Simulation summary

Li3Sc3Ag3Al2Ga [No. 44], (001) in-plane biaxial strain of +0.5% by DFT-r2SCAN -> lowest optical phonon at the zone centre (negative if imaginary) 69.35 cm⁻¹